Compound; Space group; System; Functional; Remark; Result; measured
InTlAgCa(001); Pnma; -; the study of adsorption in HSE06+D4 (starting from r2SCAN's structures); -; "adsorption energy of hydrogen from HSE06 with the D4 dispersion correction 0.02 eV; HSE06-D4 adsorption energy of CO -0.70 eV; difference in adsorption energies (H minus CO) at the HSE06-D4 level 0.72 eV"; -
Sr2YSe3; I4/mmm; -; r2SCAN+rVV10; -; bulk elastic modulus 58 GPa; -
Tc2V2Ti; R-3m; -; r2SCAN; -; "modulus of rigidity 98 GPa; modulus of elasticity 255 GPa"; -
SbTe2; P3m1; -; r2SCAN+D4; -; formation energy per atom -0.09 eV/atom; -
MgLi3Cs4AsTe3; C2/m; -; HSE06+D3; -; cell volume per atom 31.2 Å³/atom; -
Mo4Cs5SbO16; P-1; -; r2SCAN; -; "modulus of rigidity 10 GPa; modulus of elasticity 26 GPa"; -
VLiO3; P21/c; -; r2SCAN+U; -; cell volume per atom 11.8 Å³/atom; -
bazzite (Sc2Be3Si6O18); -; -; PBEsol; -; "modulus of rigidity 66 GPa; modulus of elasticity 174 GPa"; -
CuLiO2(001); P-4m2; -; r2SCAN+U+rVV10; -; ionization potential 6.64 eV; -
hexagonal Laves phase Al2Hf; -; -; r2SCAN; -; bulk elastic modulus 128 GPa; -
Ta7ThLa7SiO32(111); P1; -; r2SCAN; -; surface energy σ 1.05 J/m2; -
Ga7Li3Ge6N16; P63; -; r2SCAN; -; net spin moment 0.00 Bohr magnetons per atom; -
zinc-blende Ge0.5Si0.5(110); -; slab: large; the study of adsorption in HSE06+D4 (starting from r2SCAN's structures); -; HSE06-D4 adsorption energy of CO -0.98 eV; -
PtNi5Mg3; R-3m; neutral vacant Mg site; r2SCAN; -; net magnetic moment of the vacancy supercell relative to the pristine supercell 0.72 Bohr magnetons; -
Mg34SiTe36; P-4m2; -; r2SCAN+rVV10; -; net spin moment 0.00 Bohr magnetons per atom; -
LiTa3S6; P6322; -; r2SCAN; -; formation energy per atom -1.34 eV/atom; -
CuBe2GaTe4; I-4; -; r2SCAN; -; formation energy per atom -0.39 eV/atom; -
Zn7HgMg24O32; P4/mmm; -; r2SCAN; -; "density 4.74 g cm⁻³; signed distance to the hull of all other phases (positive above) 48 meV/atom; crystal binding energy relative to isolated atoms 4.78 eV/atom"; -
TaHfN3(10-14); R3c; -; r2SCAN; -; surface energy σ 1.91 J/m2; -
Mg5Lu2O8; I4/mmm; -; HSE06; -; calculated direct band gap 5.34 eV; -
ZrScMgN3; C2/m; -; HSE06; -; "calculated direct band gap 2.24 eV; calculated band gap with SOC 1.56 eV"; -
TaGaPbBaO6; F-43m; -; r2SCAN; with spin-orbit coupling; signed distance to the hull of all other phases (positive above) 37 meV/atom; -
RbGa3O5; Pmma; -; r2SCAN; -; "density 5.67 g cm⁻³; signed distance to the hull of all other phases (positive above) 31 meV/atom; crystal binding energy relative to isolated atoms 4.64 eV/atom"; -
Al3Y8AsO19; P21; -; r2SCAN; -; formation energy per atom -3.49 eV/atom; -
Th3Y4CsAs6Te2; R-3m; -; r2SCAN; -; cell volume per atom 28.8 Å³/atom; -
SnCa3Br8; R-3m; -; HSE06; -; calculated direct band gap 3.28 eV; -
ordered Ba0.5Ca1.5NF; P2/c; -; HSE06; -; net spin moment 0.00 Bohr magnetons per atom; -
Sn7Cs8PoI8O48; P312; -; r2SCANh; -; net spin moment 0.00 Bohr magnetons per atom; -
Ga2Pt7Co3; P-3m1; -; r2SCAN; -; cell volume per atom 14.3 Å³/atom; -
PdFe3; Fm-3m; -; r2SCAN; -; bulk elastic modulus 179 GPa; -
MnSeO4; R-3; -; r2SCAN+U+rVV10; -; bulk elastic modulus 50 GPa; -
K2NiF4-type Ca2SiO4; I4/mmm; -; r2SCAN; -; formation energy per atom -3.17 eV/atom; Ca2SiO4 (β (larnite), P21/c): formation enthalpy = -2255 kJ/mol (298.15 K)